With HSE06 ΔSCF on r2SCAN+rVV10 geometries, we obtain for a Si atom (in ClH7HfN3Si; bonded to 2 H, 2 N and Cl) of the adsorbed product of the step Hf-N-H* + SiH2Cl2 → Hf-N-SiH2Cl* + HCl (earlier: HfCl4 binds at N-H and loses Cl as HCl, then NH3 replaces the grafted group's Cl with NH2, releasing HCl (three times)) on Si$_{3}$N$_{4}$(0001) (β phase, NH$_{2}$: 6.0 nm⁻², NH: 6.0 nm⁻²) (coverage 0.67 per nm²) (remark: not checked against measurements; the product may have lower forms) a core-level Si 2p3/2 binding-energy shift (relative to Si bonded to 2 H and 2 Cl in gaseous SiH2Cl2) of -4.81 eV.